Simulation summary

* HfZrO4 in Pc, W-for-Hf substitution adjacent to a La-for-Hf substitution (WHf–LaHf), ordered alloy, ground-state structure in each charge state: HSE (remark: the supercell may bias an open shell's anisotropy; it may have changed its form; not checked against measurements) E_form(ε_biax = +2%) − E_form(ε_biax = 0), (001) plane, q = 0 -421 meV